DFT results

Task: estimate the HSE result for Eu1 Ni3 (R-3m, rhombohedral).
Answer: spin polarization near E_F -37.98 % and largest local magnetic moment (spin contribution) 6.850 μB

Task: estimate the evGW@r²SCAN result for SrCaO2 (I41/amd).
Answer: computed band-gap energy 6.4 eV

Q: What does HSE give for Ca4N2BrI (R-3m)?
A: The V/N is 22 Å³/atom.

Q: What does GGA-PBEsol give for Al3 Ga1 P3 Sb1 (Cm, monoclinic) (at 4 GPa)?
A: The V/N is 21 Å³/atom.

Q: What does GGA-PBEsol give for Ag1 Au1 La2 (R3m, rhombohedral)?
A: The elastic stiffness coefficient c44 is 12.30 GPa, the polarization-averaged intraband plasma energy is 2.464 eV, the basal-plane Drude plasma energy ħω_p is 2.513 eV, the intraband plasma frequency ω_p (E ∥ c) is 2.363 eV, the directionally averaged resistivity–mean free path product is 15.91 10⁻¹⁶ Ω m² and the ρλ figure of merit for basal-plane transport is 15.71 10⁻¹⁶ Ω m².

Q: What does r²SCAN+D3(BJ) give for iron(II) sulfide (P4/nmm, tetragonal) (uniaxial ε_[100] = +2%, ε_⊥ = 0)?
A: The mean NN distance is 2.145 Å, the smallest first-neighbour distance of iron is 2.145 Å and the maximum first-shell Fe–neighbour separation r_max is 2.156 Å.

Task: estimate the PET-OMat-S (machine-learned potential) result for Li2 Na1 P1 (Fm-3m, cubic) (remark: without LO-TO splitting).
Answer: highest-frequency Γ mode without LO–TO splitting 339 cm-1

Task: estimate the WC result for Ba2MgMoO6 (Fm-3m).
Answer: V/N 13 Å³/atom